r2SCAN+SOC run on Sb2Se2S in R-3m, electrons (remark: The undoped crystal's own electrons and holes change the coefficient by 10 μV/K or more up to 10¹⁸ per cm³ at 300 K, up to 10¹⁹ at 600 K and up to 10¹⁹ at 900 K, and the second set's often at heavier doping and lower temperature too. Those values, of which some even have their sign reversed, hang on the gap, and on giving electrons and holes the same relaxation time. r2SCAN usually makes a gap too narrow. HSE06 gives these bands a gap of 0.18 eV) finished: Seebeck coefficient S at T = 600 K and doping concentration 1e+18 cm⁻³ = -39 μV/K
HSE06+SOC run on Bi(SO4)F in C2/m, holes finished: Seebeck coefficient S at T = 600 K and doping concentration 1e+18 cm⁻³ = 716 μV/K, Seebeck coefficient S at T = 600 K and doping concentration 1e+19 cm⁻³ = 518 μV/K, Seebeck coefficient S at T = 600 K and doping concentration 1e+20 cm⁻³ = 320 μV/K, Seebeck coefficient S at T = 600 K and doping concentration 1e+21 cm⁻³ = 126 μV/K